* cubic Hf2MnPd (space group Fm-3m): DFT (r2SCAN) nearest neighbours (Hf–Mn) 2.79 Å, nearest neighbours (Hf–Pd) 2.79 Å
* monoclinic GdI4 (space group C2/m): r²SCAN+rVV10 shifted to the HSE06 gap calculated onset above band gap 0.03 eV, onset of direct absorption at 10 per μm 3.75 eV, direct absorption at 589 nm 0.00 per μm, efficiency of an ideal solar cell 0.5 μm thick by direct absorption 9.0 %
* tetragonal Cs2CaYbBi2 (space group P-4m2): r²SCAN+rVV10 electron effective mass 0.33 m_e
* orthorhombic Ir2HfSi (space group Cmcm): DFT (r2SCAN) unscreened plasma energy of free electrons 3.34 eV, least unscreened plasma energy over polarisations 2.43 eV, lowest plasmon 22.95 eV, sunlight absorbed by an opaque piece 48 %, daylight through a 10 nm film 23 %, width of hyperbolic range 0.00 eV
* cubic Ra2MgRuO6 (space group Fm-3m), Ru-99 Moessbauer spectrometry: DFT (r2SCAN) isomer shift against Ru metal (Ru) 0.21 mm/s, quadrupole coupling (Ru) -0.47 mm/s, field gradient Vzz (Ru) -6.02 ×10²¹ V/m², field gradient's asymmetry (Ru) 0.00
* tetragonal Ni2AgGa2 (space group P4/mbm): DFT (r2SCAN) colour CIELAB (L*) 79, colour CIELAB (a*) 0.00, colour CIELAB (b*) 6, colour CIELAB (C*) 6
* tetragonal Zn2OSe (space group I-42d): r²SCAN shifted to the HSE06 gap refractive index at long wavelengths 2.38, electronic permittivity 5.65, refractive index at 589 nm 2.61, birefringence at long wavelengths 0.000, birefringence at 589 nm 0.038, onset of direct absorption at 1 per μm 1.91 eV
* orthorhombic CsK2Pb2Br7 (space group Imm2): r²SCAN+rVV10 energy above hull 62 meV/atom, cohesive energy 3.09 eV/atom, density 4.28 g/cm³, formation energy with spin-orbit coupling -1.448 eV/atom